Computed values

[r2SCAN+rVV10] orthorhombic CuKS4Y2 (130) surface (Cmcm): ionization potential (IP) = 4.5 eV
[rev-vdW-DF2] trigonal O2Pb (0001) surface (P-3m1): ionization potential (IP) = 8.1 eV
[r2SCAN] tetragonal CaMgSi (001) surface (P4/nmm): ionization potential (IP) = 2.2 eV
[r2SCAN] delafossite CuRhO2 (R-3m), (01-12) surface: ionization potential (IP) = 4.8 eV
[r2SCAN+rVV10] monoclinic CaH4N2 (001) surface (C2/m): ionization potential (IP) = 4.4 eV
[r2SCAN] orthorhombic AlFO (010) surface (Pmn2_1): ionization potential (IP) = 7.5 eV
[r2SCAN] YZnAsO (R-3m), (0001) surface: ionization potential (IP) = 4.1 eV
[r2SCAN+rVV10] layered LiO2Rh (0001) surface (R-3m): ionization potential (IP) = 2.8 eV